| Formula | Space group | Functional | G [GPa] | E-modulus [GPa] |
|---|---|---|---|---|
| As2TeSe2 | P21/c | DFT (r2SCAN) | 10 | 24 |
| CrOF | Pmmn | DFT (r2SCAN) | 52 | 123 |
| Mg2IrCu3 | R-3m | DFT (r2SCAN) | 52 | 139 |
| K2Sr3Br8 | C2/m | DFT (r2SCAN) | 5 | 12 |
| ErFe3Co2 | P6/mmm | DFT (r2SCAN) | 69 | 178 |
| Li13Mg3 | Amm2 | r²SCAN+rVV10 | 7 | 19 |
| CaPd2P2 | I4/mmm | r²SCAN+rVV10 | 54 | 141 |
| Cr7OsN16 | Pm | DFT (r2SCAN) | 194 | 461 |
| MoNi8 | I4/mmm | DFT (r2SCAN) | 98 | 258 |
| ZrTiZn2 | P4/mmm | DFT (r2SCAN) | 58 | 149 |
| chalcopyrite MgSnP2 | - | r²SCAN+rVV10 | 29 | 75 |
| Ti5WRe6 | Immm | DFT (r2SCAN) | 111 | 292 |
| Y5Pt2Bi | I4/mcm | DFT (r2SCAN) | 24 | 64 |
| Y4TaN5 | I4 | r²SCAN+rVV10 | 133 | 317 |
| C4H4N8 | P21/c | DFT (r2SCAN) | 7 | 17 |
| Zn2CoTeO6 | R3 | r²SCAN+U | 46 | 127 |